Calculated properties

elementary step HCOOH* → HCO* + OH* on the Rh(211) surface precovered by acetylacetonate (1.7 per nm²), 1.78 nm² cell, acac: acetylacetonate by RPBE//rev-vdW-DF2 (remark: any barrier to entering the layer is left out) → energy of the transition state relative to the gas-phase reactant 0.48 eV
Ta (Im-3m), P on Ta's site by RPBE (remark: the same calculation in PBEsol missed its lab check) → isotropic principal value of the elastic dipole (positive if it expands the crystal) -6.8 eV
clean aluminum (111) surface, ordered monolayer of the sulfonic acid C4H10O3S (R-SO3H → RSO3* + ½ H2, R = butyl), 4.15 molecules per square nanometre, with 2 in the computational cell by BEEF-vdW on rev-vdW-DF2 geometries (remark: not checked against measurements; a thicker slab binds a little more weakly) → reaction energy per molecule (from the uncoated surface and the gas, negative if favourable) -2.21 eV
bare α-Al2O3(0001), one impact of a neutral 25 eV Ar atom, incident along the normal, on a line that passes 0.74 Å from O 0.1 Å below the top and 1.36 Å from Al at the top, slab at 0 K, depths below the host's highest atom, negative above it by r²SCAN molecular dynamics (remark: the total energy wasn't well conserved; one trajectory, not a mean) → kinetic energy of the projectile (at 72 fs) 1.81 eV, kinetic energy of the projectile (at 90.6 fs) 2.41 eV, kinetic energy of the projectile (at 109.1 fs) 2.66 eV, kinetic energy of the projectile (at 126.5 fs) 2.79 eV, kinetic energy of the projectile (at 142.9 fs) 2.80 eV